Calculated properties

Nb₃V₂Cr (Cmmm) was studied in PET-OMat-S (machine-learned potential) (remark: doubtful: the cell and its end members may not have kept one structure), where its energy of mixing from V5Cr and Nb5Cr in the Cmmm structure equals 31.24 meV/atom.